First-principles data

When the (100) surface plane of GaCu2La2 (space group Immm, no. 71) (6.4 Å thick) is calculated with MACE-MPA-0 (machine-learned potential), the surface formation energy is 0.91 J/m².
We ran DFT (PBEsol) on the (001) surface plane of ThNa2K2O4 (space group C2/m, no. 12) (14.2 Å thick) and found that its surface formation energy is 0.30 J/m².
We ran r2SCAN+rVV10 on the (010) surface of Pb3CdSeTe3 (space group Amm2) (22.0 Å film) (remark: doubtful: the cell's symmetry or starting geometry may have kept it from a lower structure) and found that its surface formation energy is 0.56 J/m².
When the (010) surface plane of Zn2Hg2CdTe5 (space group R3m, no. 160) (4.5 Å thick) is calculated with SevenNet-0 (machine-learned potential), the surface formation energy is 0.09 J/m².
As measured, InAs (F-43m) has a surface energy of 0.43 J/m² (single crystal, (110) face, indentation). We ran WC on the (001) surface plane of rock-salt InAs (space group Fm-3m, no. 225) (11.3 Å thick) (remark: doubtful: it includes the strain energy of another functional's geometry) and found that its surface formation energy is 0.38 J/m².
When the (110) surface of Ca2V2O7 (space group C2/m) (5.6 Å film) is calculated with r2SCAN+D3(BJ)-ATM, the surface formation energy is 0.76 J/m².
When the (100) surface of BaAu2Sn2 (space group P4/nmm) (9.5 Å film) is calculated with DFT (r2SCAN), the surface formation energy is 0.65 J/m².
We ran MS-B86bl on the (10-11) surface plane of Y2C electride (space group R-3m, no. 166) (6.1 Å thick) (remark: doubtful: it includes the strain energy of another functional's geometry) and found that its surface formation energy is 1.18 J/m².
We ran HISS on the (11-20) surface plane of NiCaSi2 (space group P63/mmc, no. 194) (9.6 Å thick) (remark: doubtful: it includes the strain energy of another functional's geometry) and found that its surface formation energy is 1.16 J/m².
When the (110) surface plane of WTaGe2Si2 (space group P4/mmm, no. 123) (4.6 Å thick) is calculated with DFT (r2SCAN), the surface formation energy is 1.89 J/m².
We ran PET-MAD-S 1.6 (machine-learned potential) on the (100) surface plane of CrB-type TiB (9.8 Å thick) and found that its surface formation energy is 3.65 J/m².
We ran optB88-vdW on the (110) surface of NaSrAs (space group F-43m) (15.1 Å film) (remark: doubtful: it includes the strain energy of another functional's geometry) and found that its surface formation energy is 0.63 J/m².
When the (110) surface of Mg2V2O7 (space group C2/m) (5.0 Å film) is calculated with HISS (remark: doubtful: it includes the strain energy of another functional's geometry), the surface formation energy is 0.56 J/m².
We ran DFT (PBEsol) on the (010) surface plane of RhLa2MgO6 (space group P21/c, no. 14) (8.4 Å thick) and found that its surface formation energy is 1.39 J/m².
We ran DFT-LDA on the (100) surface of ZrTaSi (space group P4/nmm) (7.6 Å film) (remark: doubtful: it includes the strain energy of another functional's geometry) and found that its surface formation energy is 2.74 J/m².
When the (010) surface plane of Zn6Cu5Pd (space group Cmmm, no. 65) (11.4 Å thick) is calculated with DFT (PBEsol), the surface formation energy is 1.57 J/m².
When the (110) surface of CsAgS3 (space group C2/c) (10.3 Å film) is calculated with DFT (r2SCAN) (remark: doubtful: a label or description may not fit the structure that was computed), the surface formation energy is 0.18 J/m².
When the (101) surface plane of Co4LaCaAs4 (space group P4/mmm, no. 123) (3.7 Å thick) is calculated with PBEsol+SOC, the surface formation energy is 1.20 J/m².
We ran DFT (PBEsol) on the (010) surface plane of BiAuPtBaSb (space group P21/m, no. 11) (9.6 Å thick) and found that its surface formation energy is 0.66 J/m².
We ran MACE-MPA-0 (machine-learned potential) on the (11-20) surface of GaAl2As3 (space group P3m1) (4.0 Å film) and found that its surface formation energy is 0.60 J/m².
When the (010) surface plane of Sc3PTe (space group P21/m, no. 11) (3.9 Å thick) is calculated with PET-MAD-S 1.6 (machine-learned potential), the surface formation energy is 1.13 J/m².
We ran DFT (r2SCAN) on the (311) surface plane of fcc Ir (13.9 Å thick) and found that its surface formation energy is 3.16 J/m².
When the (11-20) surface plane of Pb4SSe2Te (space group R3m, no. 160) (10.8 Å thick) is calculated with DFT (PBEsol), the surface formation energy is 0.44 J/m².
When the (110) surface plane of ordered HgSe0.5Te0.5 (space group Pmn21, no. 31) (12.0 Å thick) is calculated with PET-OMat-S (machine-learned potential), the surface formation energy is 0.15 J/m².